First-principles data

Compound, Symmetry, Functional, Remark, Result
orthorhombic LiZr3, "Cmcm, orthorhombic", GGA-PBEsol, -, formation energy per atom 0.19 eV per atom
Li2TiI6, R-3, r²SCAN+rVV10+SOC, doubtful, conduction-band effective mass 1.84 m_0
orthorhombic W2PtIr, "Amm2, orthorhombic", vdW-DF3-opt2, doubtful: it includes the strain energy of another functional's geometry, formation energy per atom -0.15 eV per atom
monoclinic Te4Sb3AsCl4, "Cm, monoclinic", SCAN+rVV10, -, conduction-band effective mass 0.48 m_0